{"compound": "Ag3RbS2", "space_group": "P-3m1", "method": "DFT-r2SCAN", "formation energy [eV per atom]": -0.50}
{"compound": "In2Lu", "space_group": "P6/mmm", "method": "DFT-r2SCAN", "formation energy [eV per atom]": -0.41}
{"compound": "IrLaSbO", "space_group": "P4/nmm", "method": "DFT-r2SCAN", "formation energy [eV per atom]": -1.92}
{"compound": "potassium magnesium chloride", "space_group": "Pm-3m", "method": "r2SCAN+rVV10", "formation energy [eV per atom]": -2.27}